Calculated properties

SnGe3HfSiP8 (space group Pm) by DFT (PBE) → formation energy 0.07 eV per atom
gallium monophosphide (space group R-3m, rhombohedral) by RPBE+D3 → formation energy -0.33 eV per atom [expt.: GaP (zincblende, F-43m): formation enthalpy = -100.2 kJ/mol (298 K)]
AlCuSSe (space group Pmm2, orthorhombic) by rSCAN (remark: doubtful: it includes the strain energy of another functional's geometry) → formation energy -0.86 eV per atom
SnSb2P2I2 (space group R3m, rhombohedral) by PBE+D3(BJ) → formation energy -0.05 eV per atom
In3CoLu2 (space group P63/mmc, hexagonal) by DFT (PBEsol) → formation energy -0.28 eV per atom
MoKAsCl2 (space group P-6m2, hexagonal) by DFT (LDA) (remark: doubtful: it includes the strain energy of another functional's geometry) → formation energy -0.85 eV per atom
Ni9CoFeMn (space group P4mm, tetragonal) by DFT (PBEsol) → formation energy -0.05 eV per atom
AlYN2 (space group Ima2, orthorhombic) by DFT (PBEsol) (remark: doubtful: it includes the strain energy of another functional's geometry) → formation energy -1.28 eV per atom
Sn2TiS3Se3 (space group P3m1, trigonal) by r2SCAN+rVV10 (remark: doubtful: it includes the strain energy of another functional's geometry) → formation energy -0.78 eV per atom
TaSr2NaS6 (space group Fm-3m, cubic) by DFT (LDA) (remark: doubtful: it includes the strain energy of another functional's geometry) → formation energy -1.19 eV per atom
CoEu2Si2O7 (space group P-421m, tetragonal) by PBE+U → formation energy -3.06 eV per atom
ZnBAlS4 (space group I-4) by PET-MAD-S 1.6+D3(BJ) (machine-learned potential) → formation energy -0.98 eV per atom
Co3NiSi8 (space group Pmmm) by revPBE (remark: doubtful: it includes the strain energy of another functional's geometry) → formation energy -0.40 eV per atom
tetragonal NaNbO3 (space group P4/mbm) by DFT (PBE) → formation energy -2.51 eV per atom [expt.: NaNbO3 (Pbcm): formation enthalpy = -1315.9 kJ/mol (298 K)]
ordered Ba0.5Sr0.5HfO3 (space group P4/mmm, tetragonal) by DFT (PBEsol) → formation energy -3.39 eV per atom
β-stannous sulfide by PET-OMat-S (machine-learned potential) (remark: doubtful: it includes the strain energy of another functional's geometry) → formation energy -0.44 eV per atom [expt.: SnS (Pnma): formation enthalpy = -100 kJ/mol (298 K)]